Within r²SCAN, MoTe2 with 10^20.32 antimony dopant atoms per cubic centimetre, synthesized at 800 °C with the anion share set to 0.05 is found to have a log10 of the hole concentration in cm⁻³ of 19.72, an acceptor ionization energy of 0.121 eV, a log10 concentration at the solubility limit (at./cm³) of 19.65 and a supersaturation in energy terms of 0.235 eV.